Calculated properties

With PBEsol on HSE06 geometries, we obtain for a hafnium dopant on an aluminum site paired with a titanium dopant on an aluminum site in wurtzite AlN (charge 0, spin 1, about C1 symmetry, nucleus: N with 2 Al at 1.82 to 1.85 Å, 1 Hf at 2.02 Å and 1 Ti at 2.02 Å, 2.02 Å from the atom with the most spin) a ¹⁴N isotropic hyperfine coupling constant of -1.89 MHz, an axial part b of the ¹⁴N hyperfine interaction (A∥ = a_iso + 2b) of -0.84 MHz and a Voronoi spin population of the atom of 0.090 electrons. Calculations on a rhenium dopant on a gallium site in wurtzite GaN in P63mc (charge +2, spin 1, about C3v symmetry, nucleus: N with 1 Re at 1.94 Å and 3 Ga at 2.03 Å, 1.94 Å from the atom with the most spin) with hybrid DFT (HSE06) yield a ¹⁴N isotropic hyperfine coupling constant of -1.22 MHz, an axial part b of the ¹⁴N hyperfine interaction (A∥ = a_iso + 2b) of -1.73 MHz, an e²Qq/h (¹⁴N) of 0.61 MHz, an electric field gradient asymmetry parameter of 0.00, a Voronoi spin population of the atom of 0.109 electrons and a PAW-sphere p spin population of the atom of 0.046 electrons. Calculations on a carbon dopant on a nitrogen site paired with a phosphorus dopant on a silicon site in sinoite (Si2N2O) (charge +1, spin 1/2, about C1 symmetry, nucleus: N with 3 Si at 1.71 to 1.74 Å, 2.84 Å from the atom with the most spin) with hybrid DFT (HSE06) yield a ¹⁴N isotropic hyperfine coupling constant of 5.57 MHz, an axial part b of the ¹⁴N hyperfine interaction (A∥ = a_iso + 2b) of 1.68 MHz, an e²Qq/h (¹⁴N) of -2.16 MHz, an electric field gradient asymmetry parameter of 0.07, a Voronoi spin population of the atom of 0.030 electrons and a s contribution to the site's PAW-sphere spin magnetisation of 0.002 electrons. With PBEsol on HSE06 geometries, we obtain for the silver interstitial in β-Si3N4 (charge 0, spin 1/2, about C3h symmetry, nucleus: N with 3 Si at 1.74 to 1.75 Å, 2.86 Å from the atom with the most spin, mean of 6 alike) a ¹⁴N isotropic hyperfine coupling constant of 7.63 MHz, an axial part b of the ¹⁴N hyperfine interaction (A∥ = a_iso + 2b) of 1.18 MHz, an e²Qq/h (¹⁴N) of -2.12 MHz and a Voronoi spin population of the atom of 0.033 electrons. Calculations on a boron vacancy paired with the hydrogen interstitial in c-BN (charge +1, spin 3/2, about C3v symmetry, nucleus: N with 4 B at 1.56 to 1.57 Å, 2.41 Å from the atom with the most spin, mean of 6 alike) with hybrid DFT (HSE06) (remark: a state with opposed spins is lower; not HSE06's ground state) yield a ¹⁴N isotropic hyperfine coupling constant of 2.46 MHz, an axial part b of the ¹⁴N hyperfine interaction (A∥ = a_iso + 2b) of 1.17 MHz, an e²Qq/h (¹⁴N) of 0.45 MHz, an electric field gradient asymmetry parameter of 0.05, a Voronoi spin population of the atom of 0.054 electrons and a s contribution to the site's PAW-sphere spin magnetisation of 0.003 electrons.